With PET-OMAD-S (machine-learned potential), we obtain for CdZn2SSe2 (Cm) (+3% uniaxial strain along [100], other dimensions held) a strain energy of 6.799 meV atom⁻¹ and a σ (uniaxial, tension positive) of 3.087 GPa.
With rVV10, we obtain for VNbMgO2F8 (No. 8) (+3.6% uniaxial strain along [100], other dimensions held) a softest optical mode frequency at q = 0 (negative if unstable) of 47.08 cm⁻¹.
With HISS, we obtain for SnGe2SiSe8 (No. 81) an electron band mass of 1.44 m₀.
With DFT (PBEsol), we obtain for PdF3 (No. 167) (+3.6% shear strain between [1-100] and [11-20]) a calculated E_g of 0.0 eV.
With PET-OMAD-S (machine-learned potential), we obtain for InAl5N4As2 (R3) a bulk modulus of 103 GPa.
Calculations on VP2 (No. 12) (-0.8% uniaxial strain along [001]) with DFT (PBEsol) yield a N(E) within ~0.2 eV of E_F of 0.158 states/eV per atom, a strain energy of 0.856 meV atom⁻¹ and a σ (uniaxial, tension positive) of -2.680 GPa.
With DFT-LDA, we obtain for Tl2SeSO5 (No. 1) an atomic volume of 17 Å³/atom.
Calculations on InAgSr (No. 44) (-1.5% biaxial strain in the (001) plane) with MVS yield a N(E) within ~0.2 eV of E_F of 0.517 states/eV per atom.
Calculations on WScN3 (No. 26) with mTASK yield an electron band mass of 0.61 m₀.
Calculations on GaZrSe (No. 129) with HSE06 hybrid DFT yield an enthalpy of formation of -1.1 eV per atom.
With HSE06 hybrid DFT, we obtain for NiSi (No. 59) (+1.12% shear strain between [001] and [010]) a calculated E_g of 0.0 eV. Experiment gives unstrained NiSi (Pnma) a band gap of 0 eV (metallic, no gap).
With HSE06 hybrid DFT, we obtain for VPbO2 (R-3m) (+2% uniaxial strain along [11-20], other dimensions held) (remark: doubtful: the cells may be in different spin or electronic states, so their differences needn't come from the stated change) a N(E) within ~0.2 eV of E_F of 0.100 states/eV per atom, a spin polarization near E_F of 21.14 %, a strain energy of -2.410 meV atom⁻¹ and a σ (uniaxial, tension positive) of 2.601 GPa.
Calculations on AlGa2N2Sb (No. 156) with HSE06 hybrid DFT yield a N(E) within ~0.4 eV of E_F of 0.147 states/eV per atom.
Calculations on ZnCd2Se3 (P3m1) with r2SCAN meta-GGA (remark: without LO-TO splitting) yield a highest phonon wavenumber at q = 0 (without LO–TO splitting) of 231 cm⁻¹.
Calculations on Mg3BaO4 (No. 65) with mBJ yield an electron band mass of 0.39 m₀.
With DFT (PBEsol), we obtain for InNb5 (No. 189) a theoretical density of 8.757 g/cm^3, an average distance from each atom to its closest neighbor of 2.922 Å, an a-axis length of 5.085 Å, a c of 4.906 Å and an average Nb-site bond length (12 nearest neighbors) of 2.957 Å.
Calculations on Lu2C3N6 (C2/m) with DFT (PBEsol) yield a static k value of 11.
With r2SCAN meta-GGA, we obtain for BaN2 (No. 15) (remark: without LO-TO splitting) a highest phonon wavenumber at q = 0 (without LO–TO splitting) of 1610 cm⁻¹.
With r2SCAN meta-GGA, we obtain for Ta2NbAsP2 (Cc) a frequency of the highest optical mode at Γ in the computed cell of 401.6 cm⁻¹ and a Nb3AsP2–Ta3AsP2 mixing energy (Fdd2 endmembers as reference) of -1.349 meV atom⁻¹.
Calculations on ordered Hg0.25Zn0.75Se (No. 215) with DFT (PBEsol) (remark: without LO-TO splitting) yield a highest phonon wavenumber at q = 0 (without LO–TO splitting) of 211 cm⁻¹.
With HSE06 hybrid DFT, we obtain for ZnCuRhSc (No. 216) (remark: without LO-TO splitting) a highest phonon wavenumber at q = 0 (without LO–TO splitting) of 245 cm⁻¹.
Calculations on Pt5NiTi (No. 123) with DFT (PBEsol) (remark: without LO-TO splitting) yield a highest phonon wavenumber at q = 0 (without LO–TO splitting) of 273 cm⁻¹.
With r2SCAN meta-GGA, we obtain for ScGeIO6 (No. 149) a hole effective mass m_h* harmonically averaged over directions of 0.612 m₀.
Calculations on Cs2AuCl (Cmcm) with r2SCAN meta-GGA yield a hole effective mass m_h* harmonically averaged over directions of 0.521 m₀.